Computed values

1. rearranged form of amorphous Al2O3 with F, recoil ejection of AlF from the surface, kick along the outward normal to the group AlF as a whole with ligands that it shared with its neighbours, which has 4 Al-O, 1 Al-F and 1 F-Al bonds to the surface and whose Al lies 2.99 Å below the highest atom, 1.11 nm² cell at 0 K, one trajectory after a recoil of 21.05 eV, the departing fragment being the kicked atoms with any ligands that hung on them, less any that have broken away: r²SCAN molecular dynamics (remark: a learned potential made the glass) magnetic moment within the departing fragment's atomic spheres (at 5.82 fs) 0.00 μB, magnetic moment within the departing fragment's atomic spheres (at 12.01 fs) 0.00 μB, magnetic moment within the departing fragment's atomic spheres (at 17.57 fs) 0.00 μB, magnetic moment within the departing fragment's atomic spheres (at 24.92 fs) 0.00 μB, magnetic moment within the departing fragment's atomic spheres (at 33.44 fs) 0.00 μB, magnetic moment within the departing fragment's atomic spheres (at 44.22 fs) 0.14 μB
2. gallium nitride, cadmium–boron complex (Cd_Ga–B_Ga), charge 0, spin 1/2, about C1 symmetry, nucleus: N with 1 B at 1.65 Å and 3 Ga at 2.00 to 2.01 Å, 2.51 Å from the atom with the most spin: r²SCAN on HSE06 geometries (remark: in a test radical the isotropic part was over 25% off the all-electron value) isotropic ¹⁴N hyperfine coupling a 13.6 MHz, axial ¹⁴N hyperfine coupling b (A∥ = a + 2b) 4.49 MHz
3. gallium arsenide, beryllium hopping between interstitial positions, path: the lowest for long-range travel, charge +2: r2SCAN (remark: this method missed its lab check) migration volume (positive if pressure raises the barrier) -0.7 Å³, slope of the migration barrier with tensile biaxial strain in the (001) plane (minimum over orientations) -3 meV/%, slope of the migration barrier with tensile biaxial strain in the (001) plane (maximum over orientations) 7 meV/%, slope of the migration barrier with tensile strain under uniaxial stress along [110] (minimum over orientations) -18 meV/%, slope of the migration barrier with tensile strain under uniaxial stress along [110] (maximum over orientations) 17 meV/%
4. the reaction Co(iPr-amd)2(g) + 2/3 Si3H8(g) → CoSi2(s) + 4 CH3CCH(g) + 2 CH3CN(g) + 26/3 H2(g) + N2(g), iPr-amd: N,N'-diisopropylacetamidinate: rev-vdW-DF2 (remark: this method missed its lab check, putting depositions too far uphill) electronic reaction energy 10.67 eV, reaction free energy with each gas at 1 bar (200 °C) -0.90 eV, reaction free energy with each gas at 1 bar (300 °C) -2.89 eV, reaction free energy with each gas at 1 bar (400 °C) -4.89 eV
5. wurtzite AlN with Mg and Zr substituting for 25% and 25% of all cations, respectively, and occupying entire [0001] cation columns, no applied stress, Al24Mg12Zr12N48 supercell, polarity inversion in 48 f.u. via the lowest-energy unconstrained route found: r²SCAN+rVV10 volume per cation site (at the transition state) 24.08 Å³, c/a ratio (at the transition state) 1.482, calculated band gap (at the transition state) 2.67 eV
6. bare InP(110), C atom (in C2H6In; bonded to 3 H and In; C-In 2.17 Å) of the adsorbed product of the step InMe3 → InMe2* + Me*, coverage 0.68 per nm²: PBEsol ΔSCF on r²SCAN+rVV10 geometries (remark: not checked against measurements; the product may have lower forms) core-level C 1s binding-energy shift (relative to C bonded to 3 H and In in gaseous InMe3) -0.67 eV
7. bare monoclinic HfO2(-111), one impact of a neutral 50 eV Kr atom, incident along the normal, aimed at a point 0.1 Å from the highest Hf atom, on a line that passes 1.69 Å from O at the top and 0.10 Å from Hf 0.9 Å below the top, slab at 0 K, at the moment of the greatest force on the projectile: r2SCAN (remark: not checked against measurements; one trajectory, not a mean) potential energy (relative to the slab at rest and the projectile far away) 35.70 eV
8. a Ga vacancy with added 3 H near the interface of Al2O3 on As-terminated In0.5Ga0.5As(001), 5.4 Å into the In0.5Ga0.5As from interface 1, the upper As-terminated (001) face of In0.5Ga0.5As against Al2O3: HISS (remark: one site in one model; the defect moves or rebonds away from this site; not checked against measurements) passivation reaction energy (negative if exothermic) exchanging atoms with H2 molecules (Fermi level at mid-gap of In0.5Ga0.5As) -1.38 eV
9. bare TiN(100), S atom (bonded to C, and to Ti of the surface) of intact adsorbed COS, coverage 0.86 per nm²: RPBE ΔSCF on r²SCAN+rVV10 geometries (remark: not checked against measurements) core-level S 2p3/2 binding-energy shift (relative to S bonded to C in gaseous COS, after adding the adsorbate-free surface's work function) -6.10 eV
10. one Mg adatom on the H-saturated 4H-SiC(0001) surface, a single H on each topmost Si atom: transition-state theory on PBEsol (remark: the same calculation in r2SCAN+rVV10 missed its lab check on barriers; a barrier under about 0.01 eV isn't resolved; the prefactor is assumed, and may be tenfold off; only a scale, as the barrier is under 3 kT) rate per path of hopping in the easiest direction (25 °C) 4.7e+12 s⁻¹, rate per path of hopping in the easiest direction (100 °C) 6.3e+12 s⁻¹, rate per path of hopping in the easiest direction (250 °C) 9.3e+12 s⁻¹, rate per path of hopping in the easiest direction (400 °C) 1.2e+13 s⁻¹
11. amorphous In-Zn oxide (In:Zn = 1:2), O atom (bonded to 2 In and 2 Zn; 3.30 Å from the defect) at an O vacancy (charge 0; the missing O was bonded to 1 In and 2 Zn; nearest metals Zn at 1.6 Å, Zn at 1.6 Å, In at 1.9 Å, Zn at 3.3 Å and Zn at 3.4 Å): r2SCAN (remark: such values missed their lab check; a learned potential made the glass) quadrupole coupling C_Q of ¹⁷O -2.56 MHz, field-gradient asymmetry η 0.71
12. gallium phosphide, zinc–zinc complex (Zn_Ga–Zn_Ga), charge -1, spin 1/2, about C2v symmetry, nucleus: P with 2 Ga at 2.32 Å and 2 Zn at 2.39 Å, with the most spin: HSE06 (remark: probably depends on the cell's size; the isotropic part lacks core polarization) isotropic ³¹P hyperfine coupling a 39.1 MHz, axial ³¹P hyperfine coupling b (A∥ = a + 2b) 93.4 MHz